DFT results

When Au-197 Mossbauer data on AuSiP (space group R3m, no. 160) is calculated with DFT-r2SCAN, the quadrupole splitting ΔE_Q of Au is -6.50 mm/s, the Au-site V_zz is -61.3 ×10²¹ V/m² and the asymmetry parameter of the electric field gradient at Au is 0.00. We ran r2SCAN with HSE06 band edges on N-site O in InMg2SbN4 (space group Pmn21, no. 31) (lattice site 2a (0 0.68 0.63), host decomposition products as atomic reservoirs) and found that its defect formation energy E^f for a mid-gap Fermi level is 0.74 eV. We ran DFT-r2SCAN on HgAg2GeSeS3 (space group Cm, no. 8) and found that its root-mean-square displacement of Ag along one axis at 0 K is 0.060 Å, its root-mean-square displacement of Hg along one axis at 0 K is 0.049 Å, its root-mean-square displacement of Ge along one axis at 0 K is 0.043 Å, its root-mean-square displacement of Se along one axis at 0 K is 0.048 Å and its root-mean-square displacement of S along one axis at 0 K is 0.055 Å. When Al3HfSc5 (space group P63/mcm, no. 193) is calculated with DFT-r2SCAN, the absolute value of eQV_zz/h at the aluminum nucleus is 2.85 MHz and the highest nuclear quadrupole resonance frequency of aluminum is 0.856 MHz. When Ti-site Nb in TiZnF6 (space group R-3, no. 148) (growth conditions giving the lowest defect formation energy) is calculated with r2SCAN with HSE06 band edges (remark: further charges may be stable), the defect formation energy E^f for a mid-gap Fermi level is -1.99 eV. When AuKSe5 (space group Ibam, no. 72) is calculated with r2SCAN+rVV10, the Au-site V_zz is -42.7 ×10²¹ V/m², the asymmetry parameter of the electric field gradient at Au is 0.07, the absolute value of eQV_zz/h at the gold nucleus is 565 MHz and the highest nuclear quadrupole resonance frequency of gold is 283 MHz. We ran r2SCAN+rVV10 on SiC(111)B [F-43m] on a monoclinic V2O5(001) substrate and found that its W_sep is 1.30 J/m^2, its smallest cross-interface atomic separation is 1.61 Å and its potential step due to the interface dipole is -2.26 eV. We ran HSE06 + spin-orbit coupling on electrons in CaPtO3 (space group Cmcm) and found that its thermoelectric power at 900 K and a carrier density of 1e+18 cm⁻³ is -817 μV/K, its thermoelectric power at 900 K and a carrier density of 1e+19 cm⁻³ is -619 μV/K, its thermoelectric power at 900 K and a carrier density of 1e+20 cm⁻³ is -421 μV/K and its thermoelectric power at 900 K and a carrier density of 1e+21 cm⁻³ is -228 μV/K. We ran r2SCAN + spin-orbit coupling on TlCuMnSe2 (space group I-4m2) and found that its orbital moment μ_L of Mn with magnetisation parallel to [1 −1 0] is 0.020 μ_B and its orbital moment μ_L of Mn with magnetisation parallel to [110] is 0.020 μ_B. We ran r2SCAN + spin-orbit coupling on NiRuPt6 (space group C2/m) and found that its Ni orbital magnetic moment (spin quantization axis along [0.44 0 1]) is 0.021 μ_B, its Ru orbital magnetic moment (spin quantization axis along [0.44 0 1]) is 0.088 μ_B, its Ni orbital magnetic moment (spin quantization axis along b) is 0.015 μ_B and its Ru orbital magnetic moment (spin quantization axis along b) is 0.081 μ_B. We ran HSE06 + spin-orbit coupling on mobile holes (h⁺) in Bi2Sr2Ba (space group P-3m1, no. 164) and found that its thermoelectric power at 300 K and a carrier density of 1e+21 cm⁻³ is 57 μV/K. When Bi-site Pb in Rb2Bi2Se3O9F2 (space group Cm, no. 8) (at (0.71, 0, 0.18) on Wyckoff site 2a, growth optimized to form this defect) is calculated with r2SCAN with HSE06 band edges, the defect formation energy E^f for a mid-gap Fermi level is -0.59 eV. We ran DFT-r2SCAN on Ir-193 Mossbauer data on IrY6S4 (space group Cmcm, no. 63) and found that its δ(Ir) relative to metallic Ir is 2.04 mm/s, its quadrupole splitting ΔE_Q of Ir is -5.26 mm/s, its Ir-site V_zz is -32.6 ×10²¹ V/m² and its asymmetry parameter of the electric field gradient at Ir is 0.53. We ran DFT-r2SCAN on Ir-193 Mossbauer data on Ir3Zr2Ge (space group R-3m, no. 166) and found that its quadrupole splitting ΔE_Q of Ir is -2.50 mm/s, its Ir-site V_zz is -15.1 ×10²¹ V/m² and its asymmetry parameter of the electric field gradient at Ir is 0.67. We ran r2SCAN+rVV10 on Cs2Au2UTe4 (space group C2/m) and found that its Au-site V_zz is 38.8 ×10²¹ V/m² and its asymmetry parameter of the electric field gradient at Au is 0.28. We ran r2SCAN + spin-orbit coupling on Pd2Rh5Cr (space group I4/mmm, no. 139) and found that its orbital moment per Cr atom (M ∥ c) is 0.016 μ_B, its orbital moment per Pd atom (M ∥ c) is 0.022 μ_B, its orbital moment μ_L of Cr with magnetisation parallel to [110] is 0.017 μ_B and its orbital moment μ_L of Pd with magnetisation parallel to [110] is 0.020 μ_B.